Calculated properties

crystal	symmetry	system	theory	remark	p-orbital spin population in the atom's PAW sphere [electrons]
beta-Si3N4	P63/m	P on Si's site next to P on Si's site, charge +1, spin 1/2, about C1 symmetry, nucleus: N with 1 P at 1.69 Å and 2 Si at 1.72 to 1.76 Å, 1.69 Å from the atom with the most spin	HSE06	this charge is never the stable one	0.046